DFT results

Q: What does LDA give for Ca2LaRuO6 (P-1)?
A: The largest atomic spin magnetic moment is 1.906 μ_B.

When In2S3 (β, I41/amd) is measured, the density is 4.61 g/cm³.
Q: What does PBEsol give for indium sulfide (In2S3) (P21/m)?
A: The ρ is 4.702 g/cc, the nearest-neighbor distance averaged over all atoms is 2.542 Å, the unit cell dimension a is 6.515 Å, the lattice constant b is 3.837 Å, the cell parameter along the c axis is 9.249 Å and the ∠(a, c) of the conventional cell is 95.64 degrees.

Q: What does PET-OMat-S (machine-learned potential) give for PdPt2PTe (P21/m)?
A: The E_f is -0.31 eV per atom.

Task: estimate the LDA result for RbAlAsH (P63mc).
Answer: average volume per atom 22.1 Å³/atom